We ran r2SCAN on a Zn atom (bonded to 4 O at 1.95 to 2.09 Å) in a-Ga-Zn-O (cation ratio Ga:Zn = 2:1) (defect-free, quenched sample 7) (remark: such values missed their lab check; a learned potential made the glass) and found that its ⁶⁷Zn quadrupole coupling C_Q (eQV_zz/h) is 33.4 MHz and its ηQ is 0.67.

When a C atom (in C6H21HfN3O4Ta; bonded to 3 H and N; one of 6 alike) of the adsorbed product of the step Ta-O-H* + Hf(NMe2)4 → Ta-O-Hf(NMe2)3* + HNMe2 (earlier: TaCl5 binds at O-H and loses Cl as HCl, then H2O replaces the grafted group's Cl with OH, releasing HCl (four times)) on (101) face of alpha-cristobalite SiO2 carrying 4.9 hydroxyls per square nanometre as single silanols (coverage 0.61 per nm²) is calculated with r2SCAN ΔSCF on r2SCAN+rVV10 geometries (remark: not checked against measurements; the product may have lower forms), the core-level shift of C 1s, referenced to C bonded to 3 H and N in isolated Hf(NMe2)4, mean of 8 such atoms is -0.31 eV, the initial-state contribution to the C 1s core-level binding-energy shift relative to C bonded to 3 H and N in gaseous Hf(NMe2)4, averaged over 8 such atoms is 0.58 eV and the C 1s CLS final-state contribution (ref. C bonded to 3 H and N, gaseous Hf(NMe2)4, mean over 8 such atoms) is -0.89 eV.

We ran r2SCAN-D4/SMD//B3LYP-D4 on the aqueous cleavage of the Si-O bond of Si(OH)3-OAs(OH)2 (a cluster model of arsenic-doped oxide) by H3PO4 with H3O⁺ (3 further explicit waters, etchant at 1 mol/L, its parts already together, an alternative to the lowest path found, associative path) (remark: this method missed its lab check; a structure keeps a stray imaginary mode) and found that its Gibbs free energy barrier at 25 °C (largest rise from the reactants or any preceding minimum) is 55.9 kJ mol⁻¹.

We ran PBEsol ΔSCF on r2SCAN geometries on the In–vacancy complex (In_Cd–V_Cd) in sphalerite-type cadmium telluride (charge -1, atom: Te with 3 Cd at 2.78 to 2.79 Å, 2.6 Å from the defect) (remark: such values missed their lab check, which had only other elements) and found that its Te 3d core-level shift (CLS) referenced to the ideal bulk crystal is -0.68 eV.

We ran rev-vdW-DF2//r2SCAN+rVV10 on the removal of one surface atom as SiBr4(g) on initially bare Si(111), with adatoms and rest atoms (2×2), after adsorbing 3.9 HBr per nm² (1.53 nm² cell) (remark: not checked against measurements; a rebuilt layer, which a real surface needn't reach; an upper bound) and found that its energy cost of removal at the easiest site found, with any ligands abstracted from the surface is 4.43 eV.

When an interstitial Ta atom in α-aluminum oxide (charge +1, spin 1, about S6 symmetry, nucleus: Al with 6 O at 1.82 to 2.01 Å, 2.87 Å from the atom with the most spin, mean of 6 alike) is calculated with HSE06, the N↑ − N↓ in the atom's Voronoi cell is 0.010 electrons, the spin-up minus spin-down p occupation in the atom's PAW sphere is -0.001 electrons and the atomic d spin population ρd (PAW sphere) is 0.003 electrons.

When the bound vacancy–sulfur pair in Co (cobalt) in #225 (ferromagnetic, S next to 12 Co) is calculated with r2SCAN on rescaled RPBE geometries (remark: not checked against measurements; this functional tends to overestimate metals' moments), the vacancy trapping energy of interstitial sulfur neglecting zero-point energy (positive when trapping is favorable) is 3.55 eV.

We ran PBEsol on diffusion of the pair of substitutional Al and a vacancy on Ti sites along the (011) twin boundary in C54 TiSi2 (with a the shortest axis and c the longest) (remark: not checked against measurements; a path might leave an antisite behind) and found that its diffusion barrier along [100] is 4.01 eV, its minimum migration barrier over directions, relative to the bulk value is -1.27 eV and its migration barrier in the easiest direction minus the bulk's, plus the segregation energy is -2.19 eV.

When an ordered monolayer of the amine C12H27N (R-NH2 → RNH2*, R = dodecyl) on bare NiAl(110) (3.46 molecules per nm², 2 per cell) is calculated with rev-vdW-DF2, the number of gauche dihedrals in the tail chains is 0 per cell, the average number of bonds formed with the substrate is 1 per molecule and the average length of the bonds between the molecule's nitrogen and surface aluminum is 2.13 Å.

We ran HSE06 on r2SCAN geometries on F on C's site at the Si core of the basal 90° Shockley partial in SiC in P63mc (4H polytype, Burgers vector 1/3⟨1-100⟩, line along ⟨11-20⟩, glide plane (0001), core structure: glide set, with the single-period reconstruction, one defect per 12.3 Å of line) (remark: the same calculation in r2SCAN missed its lab check in Si; the clean core has a lower form, which was corrected for) and found that its binding energy to the dislocation (positive = attractive) at a Fermi level 0.76 eV above the VBM is 1.52 eV and its binding energy to the dislocation (positive = attractive) at a Fermi level 2.61 eV above the VBM is 3.05 eV.

We ran transition-state theory on r2SCAN+rVV10 on the reaction Ga-O + NH3 → Ga-NH2 + H-O of one molecule with one Ga-O bond in amorphous-phase InGaZnO4 (at one 1.84 Å bond picked as typical, with the attacked Ga bonded to 4 O, and the leaving O to 2 Ga and 1 Zn at angles of 118° and 122° to the bond) (remark: not checked against measurements; a learned potential made the glass; other bonds change too; the search is unsure in glasses with a metal; rough, as the saddle's unstable mode wasn't resolved; the attacked bond doesn't fully break; no tunnelling or back reaction) and found that its log10 of the number of reactions per bond per second at 400 °C when equilibrated with the gas at 1 bar is -11.2 and its log10 of the number of reactions per bond per second at 900 °C when equilibrated with the gas at 1 bar is -4.3.

We ran ωB97M-V/SMD//B3LYP-D4 on the intermediate in the aqueous cleavage of the Si-Ge bond of Si(GeH3)(OH)2-GeH3 (a cluster model of SiGe) by water (1 further explicit water, in pure water, direct path with no adduct; at this point: with the bond broken and a new group on the center) and found that its charge of the central Si in Knizia's intrinsic atomic orbital scheme is 1.58 e and its partial charge on the leaving germanium from intrinsic atomic orbital analysis is -0.33 e.

We ran r2SCAN+rVV10 on a freestanding (100)-oriented antipolar Pbca Hf0.5Zr0.5O2 thin film with a thickness of 6 cation layers (indexed on a 10.0 × 5.2 × 5.1 Å cell, Hf and Zr in alternate planes, with 2 NH3 taken up on each face per 27 Å² cell) (remark: not checked against measurements) and found that its eff. coordination no., cation layer 1 from the surface, avg. of both faces is 6.6, its eff. coordination no., cation layer 2 from the surface, avg. of both faces is 6.8 and its eff. coordination no., cation layer 3 from the surface, avg. of both faces is 6.9.

We ran r2SCAN on a Ga atom (bonded to 4 O at 1.81 to 1.90 Å) in amorphous indium gallium zinc oxide with an atomic ratio of In:Ga:Zn = 3:2:1 (defect-free, quenched sample 3) (remark: such values missed their lab check; a learned potential made the glass; the sign means little, as η is near 1) and found that its NQCC C_Q for Ga-71 is -13.6 MHz and its ηQ is 0.96.

When the reaction WF6* + H* → WF5* + HF* on Si-terminated tetragonal WSi2(112) precovered with 7.2 H per nm² (1.24 nm² cell) is calculated with r2SCAN+rVV10//rev-vdW-DF2 (remark: the same calculation in rev-vdW-DF2 missed its lab check on clean surfaces' barriers; the layer rearranges into a higher form than its reference, and a lower one may exist; only an estimate, as no saddle converged), the ETS − EIS, with the reactants adsorbed separately as the initial state is 2.82 eV.

We ran HSE06 on r2SCAN+rVV10 geometries on monoclinic (P21/c) ZrO2 (clamped to the polar phase's (101) plane at -1% biaxial strain, in its own lowest orientation) (remark: not checked against measurements; the monoclinic phase is strongly distorted) and found that its highest occupied energy level vs. that of the ferroelectric Pca2_1 film, aligned on the anions is -0.21 eV and its CBM position referenced to the CBM of the polar Pca21 film, using anion alignment is 0.26 eV.

When gaseous Si(CH2tBu)Cl3 (name: trichloro(neopentyl)silane) is calculated with G0W0@ωB97X-D3(BJ)//ωB97X-D3(BJ), the electron binding energy of occupied level 13, numbered downward from the highest with degenerate levels taken together is 15.5 eV, the electron binding energy of occupied level 14, numbered downward from the highest with degenerate levels taken together is 15.9 eV, the electron binding energy of occupied level 15, numbered downward from the highest with degenerate levels taken together is 17.4 eV and the electron binding energy of occupied level 16, numbered downward from the highest with degenerate levels taken together is 18.5 eV.

We ran rev-vdW-DF2 on the reaction AlH3(N(CH3)3)* → AlH3* + N(CH3)3* on Al-terminated Al3Ti(110) precovered with 17.1 Al per nm² (1.4 nm² cell) (remark: this method missed its lab check on clean surfaces' barriers) and found that its energy barrier for the surface reaction from the adsorbed initial state is 0.79 eV, its transition-state energy relative to the gas-phase reactant is -0.12 eV and its difference in gas-referenced transition-state energy between the covered and clean surfaces (covered − clean) is 0.77 eV.

When anatase TiO2 with 4 P for Ti and 1 Ti vacancy in 16 formula units (lowest arrangement found, stress-free, space group P1, the ideal anatase cell's axes a ≤ b) is calculated with LDA (remark: the same calculation in r2SCAN+rVV10 missed its lab check), the wavenumber of the soft transverse optical phonon polarised along a is 441 1/cm, the soft-mode frequency along the b axis is 97 1/cm, the soft-mode frequency along the c axis is 410 1/cm, the soft-mode fraction of the ionic dielectric constant along a is 0.13, the proportion of the ionic dielectric response along b arising from the soft phonon is 0.17 and the soft-mode fraction of the ionic dielectric constant along c is 0.07.

When a substrate-free ZrO2 film with a thickness of 6 cation layers, cut parallel to the (001) plane of the polar Pca21 crystal (polar axis c, 1×2 cell, with 2 × (OH⁻ added on the positive face and H⁺ added on the negative face), doped with 1 Ca for Zr and 1 O vacancy per 53 Å² cell, dopants in the outermost cation layer at the polarization's positive face) is calculated with PBEsol on r2SCAN+rVV10 geometries (remark: not checked against measurements; the doped film is only metastable; sensitive to the arrangement of H), the change in the vacuum level difference across the slab relative to the undoped slab (positively polarised face minus negatively polarised face) is 0.78 eV.

When oxygen vacancy with incorporated nitrogen near the interface between amorphous Al2O3 and the amorphous InGaZnO4 beneath it (1.5 Å into the amorphous InGaZnO4 from interface 1) is calculated with r2SCAN (remark: one site in one model; the glass itself may hold the carrier; the passivant doesn't stay bonded at the defect; the defect moves or rebonds away from this site; a nearby site is lower; a lower state of another sort isn't counted; includes a wider rearrangement of the stack; its depth differs with its charge; the same calculation in HSE06 missed its lab check), the (+5/+4) charge transition level above the a-InGaZnO4 VBM is 0.54 eV.

When the reaction Al(CH3)2Cl* → Al(CH3)2* + Cl* on Al/Sc-terminated Al3Sc(111) precovered with 2.5 Me-amd per nm² (2.03 nm² cell, Me-amd: N,N'-dimethylacetamidinate) is calculated with harmonic transition-state theory on r2SCAN+rVV10//rev-vdW-DF2 (remark: the same calculation in rev-vdW-DF2 missed its lab check on clean surfaces' barriers; may be too fast, as any rise to the separated fragments isn't counted), the log10 k_fwd (s⁻¹) at 200 °C is 9.4, the log10 k_fwd (s⁻¹) at 300 °C is 9.9, the log10 k_fwd (s⁻¹) at 400 °C is 10.2 and the log10 of the reactive uptake coefficient at 300 °C, excluding site blocking by the layer is 0.0.

We ran PBEsol on HSE06 geometries on the Fe–Zn complex (Fe_Ga–Zn_Ga) in β-gallium(III) oxide in #12 (charge +2, spin 3, on the Ga site with 4 O at a mean 1.84 Å and the Ga site with 6 O at a mean 2.00 Å, about C1 symmetry) (remark: the ground state is unsure; not a gapped ground state in this method) and found that its net unpaired spin on all iron atoms combined is 3.17 electrons, its net unpaired spin on all gallium atoms combined is 0.02 electrons, its net unpaired spin on all oxygen atoms combined is 2.77 electrons and its net unpaired spin on all zinc atoms combined is 0.03 electrons.

We ran HSE06 on the Si–H complex (Si_Hf–H_i) in hafnon (hafnium orthosilicate) (charge +2, spin 1/2, about C1 symmetry, nucleus: Si with 4 O at 1.58 to 1.67 Å, 1.67 Å from the atom with the most spin) and found that its N↑ − N↓ in the atom's Voronoi cell is -0.012 electrons, its site-projected net spin of s character (PAW sphere) is -0.003 electrons, its spin-up minus spin-down p occupation in the atom's PAW sphere is -0.009 electrons and its atomic d spin population ρd (PAW sphere) is -0.003 electrons.